formula, symmetry, method, result
C₁₂H₆CdF₂N₂O₄, "C2/c, no. 15", r²SCAN+rVV10, ⟨V_Bader⟩(Cd) 15.5 Å^3; ⟨V_Bader⟩(C) 9.1 Å^3; ⟨V_Bader⟩(O) 15.8 Å^3; ⟨V_Bader⟩(N) 14.0 Å^3; ⟨V_Bader⟩(H) 4.9 Å^3; ⟨V_Bader⟩(F) 15.2 Å^3
In₂Po₃, "Imm2, no. 44", r²SCAN+rVV10, ⟨V_Bader⟩(In) 27.3 Å^3; ⟨V_Bader⟩(Po) 45.8 Å^3
Ag₂NiNpO₆, "R3̄, no. 148", r²SCAN+U, ⟨V_Bader⟩(Ag) 16.0 Å^3; ⟨V_Bader⟩(Ni) 8.3 Å^3; ⟨V_Bader⟩(Np) 12.8 Å^3; ⟨V_Bader⟩(O) 11.4 Å^3
Li₂OsO₄, "P1̄, no. 2", DFT (r2SCAN), ⟨V_Bader⟩(Li) 3.1 Å^3; ⟨V_Bader⟩(Os) 10.4 Å^3; ⟨V_Bader⟩(O) 14.1 Å^3
Yb₃Ni₁₃B₂, "P6/mmm, no. 191", DFT (r2SCAN), ⟨V_Bader⟩(Yb) 14.3 Å^3; ⟨V_Bader⟩(Ni) 12.7 Å^3; ⟨V_Bader⟩(B) 7.6 Å^3
Ba₃Pt₃Zn₈, "Immm, no. 71", DFT (r2SCAN), ⟨V_Bader⟩(Ba) 28.2 Å^3; ⟨V_Bader⟩(Pt) 27.5 Å^3; ⟨V_Bader⟩(Zn) 18.8 Å^3
LaIn₄, "Imma, no. 74", DFT (r2SCAN), ⟨V_Bader⟩(La) 24.8 Å^3; ⟨V_Bader⟩(In) 27.2 Å^3
Mg₂Cu₃Ge₂, "C2/m, no. 12", DFT (r2SCAN), ⟨V_Bader⟩(Mg) 6.2 Å^3; ⟨V_Bader⟩(Cu) 16.5 Å^3; ⟨V_Bader⟩(Ge) 23.4 Å^3